First-principles data

| Crystal | Case | Theory | Remark | Result |
|---|---|---|---|---|
| silanol-terminated SiO2 (α-cristobalite, (101) face) with 4.9 single ≡Si–OH sites per nm² | C atom (in C4H10AlO3; bonded to 2 H, C and Al; one of 2 alike) of the adsorbed product of the step O-AlEt2* + O3 → O-AlEt(CH2CH2-OOOH)* (earlier: AlEt3 monomer binds at O-H and loses Et as C2H6), adsorption density 0.61 nm⁻² | r²SCAN ΔSCF on r²SCAN+rVV10 geometries | not checked against measurements; the product may have lower forms | binding-energy shift ΔE_B of the C 1s level relative to C with 2 H, C and Al as neighbors in gaseous Et3Al -0.22 eV; initial-state contribution to the C 1s core-level shift relative to C bonded to 2 H, C and Al in gaseous AlEt3 0.36 eV; final-state (screening) contribution to the C 1s core-level shift relative to C bonded to 2 H, C and Al in gaseous AlEt3 -0.58 eV |
| monoclinic HfO2 | complex formed by C replacing O and Sr replacing Hf (C_{O}–Sr_{Hf}), charge +2, on the O site with 3 Hf at 2.04 to 2.14 Å, atom: C with 2 O at 1.30 to 1.35 Å and 2 Hf at 2.38 to 2.58 Å, part of the defect | HSE06 ΔSCF on r²SCAN geometries | such values missed their lab check | C 1s core-level binding energy shift relative to interstitial C in charge state +4 -3.24 eV |
| NH2- and NH-covered beta-phase Si3N4(0001) (6.0 and 6.0 per nm², respectively) | C atom (in C5H5Ni; bonded to H, 2 C and Ni; one of 2 alike) of the adsorbed product of the step N-H* + NiCp2 → N-Ni(C5H5)* + CpH, adsorption density 0.67 nm⁻² | r²SCAN ΔSCF on r²SCAN+rVV10 geometries | not checked against measurements; the product may have lower forms | C 1s BE shift from C with 4 bonded H neighbors in CH4 vapor -3.41 eV; C 1s initial-state shift vs. C bound to 4 H in CH4(g) -0.71 eV; final-state contribution to the C 1s core-level shift relative to C bonded to 4 H in gas-phase CH4 -2.70 eV |
| hydroxylated α-Al2O3(0001) slab carrying 15.3 bridging OH groups per square nanometer of surface | C atom (in a molecule with no bond to the surface; bonded to 3 H and C; one of 6 alike) of intact adsorbed Mo(NtBu)2(NMe2)2, adsorption density 0.73 nm⁻² | PBEsol ΔSCF on r²SCAN+rVV10 geometries | not checked against measurements | core-level C 1s binding-energy shift (relative to C bonded to 3 H and C in gaseous Mo(NtBu)2(NMe2)2) -0.78 eV |